DFT results

trigonal PdMnP [P31m] was studied in GGA-PBEsol, where its electronic density of states near the Fermi level (within about 0.4 eV) equals 0.627 states/eV per atom, its DOS spin polarization near E_F equals -48.71 % and its max. atomic spin moment m_s equals 1.990 μB.
Within r2SCAN meta-GGA, Ag substituting for Pt (site 2 of 2) in D024 TiPt3 [P63/mmc] (1 in 24) is found to have an electronic density of states near the Fermi level (within about 0.4 eV) of 0.536 states/eV per atom.